Relaxed structures from a DFT study of Mn at the coincidence interface of Ir(111) with Ti(0001)

They can include metastable forms and reference structures, such as a clean host or a free molecule. Learned potentials proposed many of the starting structures, and made any amorphous part.

A periodic cell (Ir95MnTi52, net moment 3.2 μB), relaxed in r2SCAN with the first 29 atoms held:
148
Lattice="10.8748 0 0 -5.4374 9.4178 0 -5.4374 3.1393 22.3239" pbc="T T T"
Ti -0.002 6.284 19.04
Ti -1.006 3.312 19.089
Ti 2.098 4.224 19.104
Ti -5.723 4.814 19.077
Ti -2.835 5.494 19.104
Ti 3.073 6.9 19.089
Ti -4.778 7.693 19.085
Ti -2.073 8.639 19.089
Ti 0.731 9.132 19.104
Ti -7.268 9.715 19.085
Ti -4.272 10.86 19.085
Ti -1.306 11.481 19.077
Ti -9.289 11.973 19.077
Ir 2.733 3.051 21.202
Ir 5.435 3.144 21.175
Ir -2.685 3.217 21.197
Ir 0.084 3.154 21.236
Ir -4.169 5.532 21.202
Ir -1.327 5.504 21.198
Ir 1.336 5.526 21.198
Ir 3.996 5.493 21.197
Ir -2.755 7.774 21.236
Ir -0.015 7.821 21.198
Ir 2.666 7.923 21.236
Ir -1.316 10.141 21.197
Ir 1.43 10.268 21.202
Ir -5.53 7.881 21.323
Ir -4.059 10.115 21.323
Ir -6.73 10.272 21.323
Ir -0.02 1.565 1.169
Ir 2.696 1.579 1.176
Ir 5.46 1.571 1.174
Ir 8.158 1.556 1.17
Ir -1.403 3.921 1.197
Ir 1.315 3.916 1.195
Ir 4.064 3.913 1.175
Ir 6.785 3.949 1.17
Ir -2.713 6.327 1.195
Ir -0.003 6.284 1.23
Ir 2.745 6.253 1.196
Ir 5.45 6.296 1.171
Ir 1.391 8.61 1.194
Ir 4.094 8.628 1.175
Ir -4.08 8.658 1.171
Ir -1.349 8.676 1.198
Ir 1.358 0.8 3.381
Ir 4.077 0.803 3.396
Ir 6.792 0.788 3.389
Ir 9.509 0.78 3.387
Ir -0.021 3.135 3.393
Ir 2.712 3.144 3.396
Ir 5.436 3.143 3.399
Ir 8.14 3.137 3.395
Ir -1.371 5.5 3.402
Ir 1.362 5.491 3.403
Ir 4.087 5.482 3.385
Ir 6.794 5.503 3.397
Ir 2.734 7.841 3.393
Ir -2.721 7.871 3.395
Ir 0.006 7.859 3.404
Ir 5.441 7.854 3.391
Ir 1.354 2.339 5.606
Ir -1.364 2.354 5.606
Ir 4.078 2.35 5.616
Ir 6.798 2.361 5.609
Ir -2.739 4.724 5.608
Ir -0.008 4.706 5.598
Ir 2.717 4.698 5.606
Ir 5.422 4.716 5.612
Ir -4.102 7.08 5.613
Ir -1.367 7.078 5.6
Ir 1.374 7.07 5.604
Ir 4.073 7.07 5.612
Ir -5.447 9.421 5.609
Ir -2.724 9.423 5.603
Ir 0.019 9.431 5.607
Ir 2.733 9.424 5.608
Ir -0.021 1.583 7.825
Ir 2.727 1.563 7.827
Ir 5.459 1.581 7.826
Ir 8.151 1.598 7.823
Ir 1.346 3.89 7.803
Ir 4.076 3.912 7.827
Ir 6.778 3.937 7.828
Ir -1.393 3.951 7.804
Ir 2.704 6.23 7.803
Ir -2.753 6.316 7.803
Ir 0.001 6.283 7.769
Ir 5.422 6.265 7.827
Ir 1.405 8.642 7.798
Mn 4.093 8.621 7.848
Ir -4.07 8.652 7.83
Ir -1.321 8.652 7.803
Ir 1.285 5.431 10.005
Ir -1.382 5.584 9.993
Ir 0.088 7.821 9.997
Ir -0.088 3.133 10.086
Ir 2.68 3.07 10.121
Ir 5.439 3.143 10.14
Ir -2.733 3.232 10.122
Ir 4.006 5.448 10.115
Ir -4.119 5.56 10.125
Ir 2.772 7.785 10.098
Ir -2.682 7.928 10.086
Ir -6.785 10.17 10.124
Ir -4.13 10.192 10.12
Ir -1.269 10.17 10.112
Ir 1.445 10.199 10.106
Ir -5.418 7.874 10.156
Ti -2.075 2.062 12.212
Ti 1.01 2.98 12.234
Ti 3.857 3.727 12.242
Ti -4.126 4.219 12.246
Ti -1.164 4.847 12.239
Ti 1.838 5.983 12.241
Ti 4.705 6.563 12.237
Ti -3.369 7.065 12.237
Ti -0.651 8.01 12.235
Ti 2.374 8.8 12.246
Ti -2.599 10.211 12.208
Ti 0.297 10.887 12.237
Ti -5.427 9.412 12.293
Ti -3.75 2.598 14.492
Ti -0.842 3.312 14.525
Ti 2.096 4.157 14.495
Ti 5.071 4.852 14.501
Ti -2.877 5.54 14.496
Ti 0.008 6.278 14.455
Ti 2.998 7.031 14.53
Ti -2.145 8.498 14.522
Ti 0.8 9.149 14.498
Ti -1.296 11.374 14.492
Ti -4.968 7.737 14.557
Ti -7.116 9.865 14.555
Ti -4.202 10.66 14.55
Ti 0.85 2.971 16.795
Ti 3.762 3.678 16.827
Ti -4.131 4.324 16.825
Ti -1.223 5.043 16.771
Ti 1.687 5.84 16.771
Ti -6.233 6.552 16.828
Ti -3.287 7.203 16.798
Ti -0.461 7.962 16.768
Ti 2.444 8.674 16.796
Ti -2.553 10.161 16.825
Ti 0.372 10.842 16.825
Ti -7.521 11.547 16.827
Ti -5.437 9.423 16.866

A periodic cell (Ir95MnTi52, net moment 3.2 μB), relaxed in r2SCAN with the first 29 atoms held:
148
Lattice="10.8748 0 0 -5.4374 9.4178 0 -5.4374 3.1393 22.3239" pbc="T T T"
Ti -0.002 6.284 19.04
Ti -1.006 3.312 19.089
Ti 2.098 4.224 19.104
Ti -5.723 4.814 19.077
Ti -2.835 5.494 19.104
Ti 3.073 6.9 19.089
Ti -4.778 7.693 19.085
Ti -2.073 8.639 19.089
Ti 0.731 9.132 19.104
Ti -7.268 9.715 19.085
Ti -4.272 10.86 19.085
Ti -1.306 11.481 19.077
Ti -9.289 11.973 19.077
Ir 2.733 3.051 21.202
Ir 5.435 3.144 21.175
Ir -2.685 3.217 21.197
Ir 0.084 3.154 21.236
Ir -4.169 5.532 21.202
Ir -1.327 5.504 21.198
Ir 1.336 5.526 21.198
Ir 3.996 5.493 21.197
Ir -2.755 7.774 21.236
Ir -0.015 7.821 21.198
Ir 2.666 7.923 21.236
Ir -1.316 10.141 21.197
Ir 1.43 10.268 21.202
Ir -5.53 7.881 21.323
Ir -4.059 10.115 21.323
Ir -6.73 10.272 21.323
Ir -0.02 1.568 1.171
Ir 2.699 1.584 1.171
Ir 5.458 1.577 1.17
Ir 8.158 1.56 1.172
Ir -1.404 3.924 1.196
Ir 1.317 3.918 1.195
Ir 4.065 3.913 1.172
Ir 6.785 3.951 1.17
Ir -2.713 6.329 1.199
Ir -0.001 6.288 1.23
Ir 2.746 6.256 1.197
Ir 5.45 6.299 1.173
Ir 1.392 8.614 1.195
Ir 4.095 8.632 1.173
Ir -4.079 8.662 1.171
Ir -1.348 8.681 1.197
Ir 1.355 0.803 3.385
Ir 4.081 0.81 3.392
Ir 6.798 0.791 3.396
Ir 9.51 0.788 3.389
Ir -0.018 3.141 3.391
Ir 2.715 3.149 3.398
Ir 5.437 3.149 3.396
Ir 8.142 3.141 3.395
Ir -1.369 5.505 3.4
Ir 1.363 5.496 3.4
Ir 4.088 5.495 3.393
Ir 6.798 5.508 3.397
Ir 2.734 7.847 3.394
Ir -2.717 7.878 3.393
Ir 0.007 7.865 3.401
Ir 5.444 7.859 3.387
Ir -1.358 2.37 5.607
Ir 1.359 2.354 5.607
Ir 4.08 2.358 5.614
Ir 6.8 2.373 5.614
Ir -2.733 4.734 5.605
Ir -0.013 4.719 5.587
Ir 2.716 4.699 5.608
Ir 5.435 4.722 5.603
Ir -4.09 7.082 5.605
Ir -1.365 7.085 5.597
Ir 1.369 7.072 5.601
Ir 4.076 7.07 5.607
Ir -5.436 9.431 5.606
Ir -2.717 9.425 5.593
Ir 0.017 9.437 5.61
Ir 2.734 9.436 5.608
Ir -0.019 1.588 7.836
Ir 2.732 1.575 7.824
Ir 5.455 1.593 7.832
Ir 8.157 1.601 7.832
Ir 1.339 3.901 7.809
Ir 4.084 3.913 7.832
Ir 6.78 3.948 7.828
Ir -1.392 3.967 7.804
Ir 2.711 6.242 7.806
Ir -2.749 6.322 7.809
Ir -0.006 6.295 7.765
Ir 5.421 6.275 7.828
Ir 4.093 8.625 7.837
Ir -4.063 8.664 7.825
Ir -1.322 8.665 7.806
Ir 1.403 8.657 7.805
Mn 2.673 3.088 9.959
Ir 1.286 5.462 9.984
Ir -1.378 5.604 10.011
Ir 0.09 7.846 10.008
Ir 5.453 3.142 10.141
Ir -2.731 3.249 10.139
Ir -0.08 3.153 10.091
Ir 3.98 5.408 10.136
Ir -4.137 5.562 10.129
Ir 2.78 7.776 10.082
Ir -5.411 7.904 10.14
Ir -2.685 7.954 10.082
Ir -6.763 10.192 10.132
Ir -4.095 10.229 10.139
Ir -1.276 10.196 10.137
Ir 1.445 10.227 10.126
Ti -2.115 2.038 12.227
Ti 3.869 3.686 12.247
Ti -1.168 4.816 12.241
Ti 1.85 5.916 12.241
Ti 4.701 6.552 12.215
Ti -3.364 7.035 12.22
Ti 2.347 8.772 12.229
Ti -2.626 10.14 12.241
Ti 0.274 10.848 12.245
Ti 0.965 2.902 12.258
Ti -4.138 4.202 12.26
Ti -0.657 7.949 12.251
Ti -5.461 9.387 12.3
Ti -3.772 2.577 14.499
Ti -0.858 3.294 14.534
Ti 2.091 4.118 14.489
Ti 5.045 4.84 14.499
Ti -2.881 5.522 14.495
Ti 0.005 6.244 14.465
Ti 2.995 7.015 14.522
Ti -2.148 8.463 14.534
Ti 0.792 9.122 14.501
Ti -1.306 11.356 14.498
Ti -4.972 7.711 14.554
Ti -7.137 9.836 14.557
Ti -4.23 10.629 14.567
Ti 0.845 2.969 16.799
Ti 3.758 3.669 16.829
Ti -4.136 4.316 16.824
Ti -1.232 5.034 16.776
Ti 1.688 5.827 16.768
Ti -6.238 6.546 16.827
Ti -3.296 7.193 16.798
Ti -0.464 7.95 16.772
Ti 2.437 8.658 16.797
Ti -2.557 10.154 16.826
Ti 0.367 10.83 16.826
Ti -7.526 11.535 16.828
Ti -5.445 9.409 16.868

A periodic cell (Ir96MnTi52, net moment 3 μB), relaxed in r2SCAN with the first 29 atoms held:
149
Lattice="10.8748 0 0 -5.4374 9.4178 0 -5.4374 3.1393 22.3239" pbc="T T T"
Ti -0.002 6.284 19.04
Ti -1.006 3.312 19.089
Ti 2.098 4.224 19.104
Ti -5.723 4.814 19.077
Ti -2.835 5.494 19.104
Ti 3.073 6.9 19.089
Ti -4.778 7.693 19.085
Ti -2.073 8.639 19.089
Ti 0.731 9.132 19.104
Ti -7.268 9.715 19.085
Ti -4.272 10.86 19.085
Ti -1.306 11.481 19.077
Ti -9.289 11.973 19.077
Ir 2.733 3.051 21.202
Ir 5.435 3.144 21.175
Ir -2.685 3.217 21.197
Ir 0.084 3.154 21.236
Ir -4.169 5.532 21.202
Ir -1.327 5.504 21.198
Ir 1.336 5.526 21.198
Ir 3.996 5.493 21.197
Ir -2.755 7.774 21.236
Ir -0.015 7.821 21.198
Ir 2.666 7.923 21.236
Ir -1.316 10.141 21.197
Ir 1.43 10.268 21.202
Ir -5.53 7.881 21.323
Ir -4.059 10.115 21.323
Ir -6.73 10.272 21.323
Ir -0.023 1.567 1.169
Ir 2.695 1.583 1.167
Ir 5.454 1.575 1.168
Ir 8.155 1.558 1.17
Ir -1.406 3.923 1.193
Ir 1.314 3.918 1.192
Ir 4.063 3.914 1.172
Ir 6.782 3.951 1.167
Ir -2.716 6.328 1.192
Ir -0.006 6.286 1.229
Ir 2.742 6.254 1.196
Ir 5.447 6.298 1.17
Ir 1.388 8.612 1.192
Ir 4.091 8.63 1.171
Ir -4.082 8.659 1.169
Ir -1.352 8.679 1.195
Ir 1.35 0.799 3.379
Ir 4.074 0.808 3.385
Ir 6.792 0.788 3.388
Ir 9.504 0.787 3.388
Ir -0.025 3.142 3.386
Ir 2.706 3.145 3.389
Ir 5.43 3.146 3.391
Ir 8.133 3.143 3.385
Ir -1.376 5.504 3.402
Ir 1.354 5.494 3.401
Ir 4.083 5.492 3.391
Ir 6.793 5.505 3.389
Ir 2.724 7.844 3.389
Ir -2.722 7.877 3.392
Ir -0.001 7.863 3.402
Ir 5.439 7.856 3.384
Ir -1.37 2.369 5.593
Ir 1.353 2.358 5.589
Ir 4.075 2.365 5.602
Ir 6.79 2.374 5.597
Ir -2.74 4.729 5.609
Ir -0.016 4.711 5.596
Ir 2.709 4.707 5.602
Ir 5.424 4.718 5.609
Ir -4.1 7.082 5.602
Ir -1.375 7.081 5.597
Ir 1.354 7.074 5.598
Ir 4.067 7.059 5.59
Ir -5.449 9.428 5.592
Ir -2.728 9.431 5.601
Ir 0.006 9.44 5.604
Ir 2.726 9.434 5.601
Ir -0.022 1.581 7.813
Ir 2.738 1.58 7.81
Ir 5.446 1.599 7.818
Ir 8.161 1.596 7.825
Ir 1.337 3.896 7.799
Ir 4.065 3.924 7.828
Ir 6.779 3.935 7.829
Ir -1.399 3.958 7.809
Ir -2.758 6.322 7.807
Ir -0.016 6.291 7.78
Ir 2.695 6.263 7.805
Ir 5.417 6.277 7.824
Ir 4.08 8.629 7.827
Ir -4.092 8.665 7.828
Ir -1.336 8.657 7.802
Ir 1.384 8.661 7.794
Ir 1.262 5.423 10.011
Ir -1.41 5.604 10.033
Ir 0.055 7.842 10.002
Ir 2.718 7.792 10.029
Mn -6.77 10.112 9.995
Ir -0.095 3.128 10.07
Ir 2.676 3.083 10.135
Ir -2.721 3.205 10.149
Ir -4.132 5.499 10.114
Ir 3.997 5.453 10.105
Ir -5.42 7.832 10.103
Ir -2.718 7.955 10.079
Ir -4.11 10.247 10.057
Ir -1.287 10.188 10.119
Ir 1.409 10.249 10.072
Ir 5.437 3.151 10.153
Ti 1.629 8.753 12.095
Ti -2.092 1.925 12.207
Ti 1.001 2.937 12.236
Ti -1.117 4.725 12.223
Ti 1.981 5.955 12.184
Ti 5.025 6.251 12.221
Ti -3.182 6.817 12.169
Ti -0.864 8.001 12.23
Ti 3.854 3.72 12.281
Ti -4.014 4.092 12.319
Ti -4.742 9.273 12.26
Ti -2.445 10.403 12.289
Ti 0.237 10.998 12.3
Ir 3.918 8.432 12.409
Ti 0.018 6.306 14.421
Ti -3.688 2.515 14.525
Ti -0.868 3.303 14.53
Ti 2.071 4.187 14.494
Ti -2.855 5.562 14.52
Ti 3.019 7.012 14.497
Ti -7.071 9.834 14.528
Ti 5.096 4.773 14.55
Ti -4.972 7.655 14.559
Ti -2.265 8.501 14.551
Ti 0.638 9.201 14.574
Ti -4.162 10.74 14.621
Ti -1.277 11.44 14.601
Ti 0.848 2.991 16.81
Ti 3.729 3.695 16.843
Ti -4.108 4.296 16.819
Ti -1.202 5.046 16.766
Ti 1.664 5.861 16.762
Ti -6.248 6.549 16.823
Ti -3.315 7.187 16.811
Ti -0.499 7.925 16.767
Ti 2.451 8.664 16.757
Ti -5.422 9.383 16.837
Ti -2.523 10.143 16.841
Ti -7.49 11.523 16.836
Ti 0.385 10.861 16.853

A periodic cell (Ir96Ti52), relaxed in r2SCAN with the first 29 atoms held:
148
Lattice="10.8748 0 0 -5.4374 9.4178 0 -5.4374 3.1393 22.3239" pbc="T T T"
Ti -0.002 6.284 19.04
Ti -1.006 3.312 19.089
Ti 2.098 4.224 19.104
Ti -5.723 4.814 19.077
Ti -2.835 5.494 19.104
Ti 3.073 6.9 19.089
Ti -4.778 7.693 19.085
Ti -2.073 8.639 19.089
Ti 0.731 9.132 19.104
Ti -7.268 9.715 19.085
Ti -4.272 10.86 19.085
Ti -1.306 11.481 19.077
Ti -9.289 11.973 19.077
Ir 2.733 3.051 21.202
Ir 5.435 3.144 21.175
Ir -2.685 3.217 21.197
Ir 0.084 3.154 21.236
Ir -4.169 5.532 21.202
Ir -1.327 5.504 21.198
Ir 1.336 5.526 21.198
Ir 3.996 5.493 21.197
Ir -2.755 7.774 21.236
Ir -0.015 7.821 21.198
Ir 2.666 7.923 21.236
Ir -1.316 10.141 21.197
Ir 1.43 10.268 21.202
Ir -5.53 7.881 21.323
Ir -4.059 10.115 21.323
Ir -6.73 10.272 21.323
Ir -0.059 1.566 1.17
Ir 2.659 1.582 1.17
Ir 5.423 1.574 1.169
Ir 8.122 1.557 1.17
Ir -1.436 3.923 1.193
Ir 1.282 3.916 1.194
Ir 4.034 3.913 1.182
Ir 6.753 3.951 1.167
Ir -2.748 6.328 1.194
Ir -0.035 6.283 1.229
Ir 2.711 6.252 1.203
Ir 5.416 6.297 1.174
Ir 1.355 8.609 1.193
Ir 4.058 8.628 1.175
Ir -4.118 8.659 1.173
Ir -1.387 8.678 1.197
Ir 1.292 0.802 3.385
Ir 4.021 0.808 3.387
Ir 6.742 0.786 3.39
Ir 9.45 0.787 3.392
Ir -0.079 3.139 3.389
Ir 2.655 3.145 3.389
Ir 5.38 3.146 3.392
Ir 8.086 3.142 3.389
Ir -1.425 5.5 3.401
Ir 1.302 5.49 3.409
Ir 4.035 5.487 3.396
Ir 6.744 5.506 3.395
Ir 2.672 7.842 3.395
Ir -2.776 7.875 3.394
Ir -0.054 7.86 3.402
Ir 5.383 7.856 3.392
Ir -1.441 2.358 5.61
Ir 1.294 2.37 5.587
Ir 4.014 2.366 5.61
Ir 6.717 2.377 5.583
Ir -2.802 4.72 5.612
Ir -0.082 4.702 5.609
Ir 2.644 4.705 5.618
Ir 5.358 4.719 5.618
Ir 3.994 7.049 5.589
Ir -4.174 7.086 5.605
Ir -1.447 7.079 5.593
Ir 1.284 7.059 5.605
Ir -5.53 9.432 5.608
Ir -2.81 9.44 5.596
Ir -0.065 9.434 5.602
Ir 2.644 9.422 5.608
Ir -0.116 1.586 7.846
Ir 2.646 1.596 7.817
Ir 5.389 1.596 7.81
Ir -1.491 3.934 7.828
Ir 1.258 3.914 7.831
Ir 3.995 3.933 7.84
Ir 6.701 3.948 7.838
Ir -2.852 6.316 7.799
Ir -0.122 6.268 7.781
Ir 2.614 6.267 7.841
Ir 5.329 6.29 7.826
Ir 1.261 8.616 7.8
Ir -4.201 8.662 7.817
Ir -1.465 8.67 7.774
Ir 8.067 1.585 7.854
Ir 3.965 8.639 7.859
Ir -1.537 5.542 10.039
Ir -0.178 7.829 9.96
Ir -2.852 7.968 10.047
Ti -6.903 10.132 9.969
Ir -1.396 10.214 10.03
Ir -0.158 3.144 10.099
Ir 5.385 3.157 10.129
Ir 1.134 5.453 10.107
Ir 3.927 5.462 10.132
Ir 2.519 7.775 10.059
Ir -5.604 7.876 10.115
Ir 1.294 10.136 10.073
Ir -4.207 10.258 10.097
Ir -2.797 3.114 10.236
Ir 2.596 3.104 10.152
Ir -4.214 5.563 10.153
Ti 1.081 2.79 12.249
Ti 4.001 3.596 12.244
Ti -0.828 4.909 12.236
Ti 2.154 5.756 12.24
Ti 5.012 6.423 12.224
Ti -2.897 6.959 12.2
Ti 0.547 8.09 12.176
Ti -4.934 9.247 12.239
Ti -2.287 10.128 12.238
Ti 0.584 10.975 12.241
Ti -3.93 4.241 12.279
Ti -1.915 2.103 12.37
Ir 3.451 8.585 12.439
Ti -0.619 3.354 14.548
Ti 2.28 4.071 14.512
Ti 5.185 4.815 14.497
Ti -2.712 5.503 14.518
Ti 0.207 6.264 14.498
Ti 3.116 7.081 14.502
Ti -4.716 7.703 14.489
Ti -1.807 8.437 14.462
Ti 1.208 9.263 14.485
Ti -1.064 11.329 14.538
Ti -3.627 2.669 14.61
Ti -6.836 9.84 14.576
Ti -3.97 10.616 14.56
Ti -0.322 7.979 16.73
Ti 0.946 2.944 16.808
Ti 3.863 3.653 16.829
Ti -4.064 4.348 16.844
Ti -1.137 5.024 16.782
Ti 1.805 5.8 16.765
Ti -6.128 6.555 16.809
Ti -3.153 7.22 16.773
Ti 2.525 8.688 16.795
Ti -2.444 10.122 16.82
Ti 0.456 10.803 16.846
Ti -7.416 11.531 16.827
Ti -5.324 9.4 16.87

A slab (Ir95MnTi52, net moment 17.1 μB), relaxed in r2SCAN with the first 29 atoms held:
148
Lattice="10.8748 0 0 -5.4374 9.4178 0 0 0 33.02" pbc="T T F"
Ti -0.003 6.283 13.247
Ti 9.043 0.296 13.292
Ti 1.164 1.442 13.292
Ti 4.13 2.063 13.284
Ti 7.022 2.554 13.284
Ti -1.007 3.311 13.296
Ti 2.098 4.223 13.311
Ti 5.151 4.813 13.284
Ti -2.836 5.494 13.311
Ti 3.072 6.899 13.296
Ti 6.096 7.692 13.292
Ti -2.074 8.638 13.296
Ti 0.731 9.131 13.311
Ir 4.12 0.722 15.404
Ir 6.867 0.849 15.409
Ir 2.732 3.05 15.409
Ir 5.435 3.143 15.382
Ir 0.083 3.153 15.443
Ir 8.189 3.216 15.404
Ir -1.328 5.503 15.405
Ir 1.335 5.525 15.405
Ir 3.995 5.492 15.404
Ir 6.705 5.531 15.409
Ir -2.756 7.773 15.443
Ir -0.016 7.82 15.405
Ir 2.665 7.922 15.443
Ir 1.378 0.697 15.53
Ir 9.582 0.853 15.53
Ir 5.344 7.88 15.53
Ti 10.87 0.003 6.51
Ti 2.902 0.745 6.528
Ti 5.836 1.452 6.53
Ti 8.774 2.148 6.529
Ti 0.824 2.9 6.496
Ti 3.768 3.639 6.529
Ti 6.696 4.337 6.53
Ti -1.259 5.067 6.497
Ti 1.675 5.803 6.497
Ti 4.623 6.532 6.529
Ti -3.347 7.255 6.495
Ti -0.43 7.976 6.498
Ti 2.51 8.69 6.495
Ti -0.005 6.281 8.646
Ti 9.204 0.444 8.679
Ti 1.211 1.225 8.678
Ti 4.165 1.937 8.684
Ti 7.11 2.647 8.684
Ti -0.855 3.385 8.658
Ti 2.063 4.101 8.655
Ti 5.024 4.84 8.684
Ti -2.926 5.582 8.655
Ti 2.929 6.994 8.658
Ti 5.884 7.756 8.678
Ti -2.089 8.466 8.658
Ti 0.851 9.161 8.655
Ti 2.872 0.748 11.037
Ti 5.811 1.421 11.046
Ti 8.789 2.122 11.037
Ti 0.836 2.974 11.011
Ti 3.754 3.678 11.046
Ti 6.737 4.331 11.046
Ti -1.244 5.041 10.995
Ti 1.692 5.828 10.995
Ti 4.64 6.559 11.037
Ti -3.288 7.209 11.012
Ti -0.459 7.978 10.995
Ti 2.441 8.664 11.012
Ti 10.871 0.003 11.075
Ir 5.451 0.015 17.704
Ir 8.162 0.047 17.724
Ir 1.389 2.332 17.724
Ir 4.089 2.346 17.713
Ir -1.349 2.4 17.726
Ir 6.798 2.378 17.713
Ir 0.018 4.713 17.7
Ir 2.718 4.695 17.704
Ir 5.416 4.708 17.713
Ir 8.136 4.722 17.704
Ir -1.373 7.051 17.7
Ir 1.348 7.086 17.7
Ir 4.035 7.058 17.726
Ir 6.755 7.053 17.724
Ir -2.691 9.391 17.726
Ir -0.002 0.004 17.761
Ir 0.002 1.575 19.936
Ir 2.732 1.56 19.921
Ir 5.445 1.573 19.92
Ir 8.16 1.594 19.921
Ir -1.358 3.943 19.922
Ir 1.358 3.92 19.923
Ir 4.071 3.921 19.92
Ir 6.792 3.937 19.92
Ir -2.727 6.287 19.923
Ir -0.001 6.283 19.92
Ir 2.704 6.277 19.923
Ir 5.417 6.278 19.922
Ir -4.08 8.634 19.936
Ir -1.349 8.629 19.922
Ir 1.366 8.641 19.923
Ir 4.074 8.64 19.937
Ir 4.079 0.788 22.146
Ir 6.796 0.788 22.147
Ir 2.717 3.143 22.147
Ir 5.436 3.143 22.14
Ir 8.154 3.145 22.146
Ir 4.076 5.497 22.146
Ir 6.795 5.499 22.147
Ir 1.361 0.789 22.153
Ir 9.513 0.791 22.154
Ir -0.001 3.137 22.154
Ir -1.361 5.498 22.15
Ir 1.358 5.498 22.15
Ir 5.435 7.85 22.154
Ir -2.726 7.855 22.155
Ir -0.001 7.853 22.15
Ir 2.723 7.856 22.154
Ir 6.795 2.361 24.35
Mn -0.001 0.005 24.362
Ir 2.713 0.006 24.358
Ir 5.438 0.004 24.354
Ir 8.161 0.007 24.358
Ir -1.359 2.355 24.358
Ir 1.359 2.352 24.359
Ir 4.079 2.358 24.351
Ir -2.721 4.715 24.355
Ir -0.001 4.71 24.36
Ir 2.716 4.712 24.354
Ir 5.434 4.711 24.351
Ir -1.362 7.069 24.36
Ir 1.361 7.069 24.36
Ir 4.08 7.07 24.358
Ir 6.789 7.071 24.359
Ir -0.001 1.557 26.51
Ir 2.709 1.568 26.52
Ir 5.439 1.572 26.522
Ir 8.165 1.568 26.52
Ir -1.366 3.929 26.525
Ir 1.359 3.928 26.525
Ir 4.075 3.927 26.522
Ir 6.797 3.93 26.522
Ir -2.721 6.282 26.526
Ir -0.001 6.283 26.526
Ir 2.719 6.276 26.525
Ir 5.435 6.293 26.52
Ir -4.093 8.645 26.51
Ir -1.356 8.641 26.524
Ir 1.359 8.639 26.526
Ir 4.091 8.644 26.51
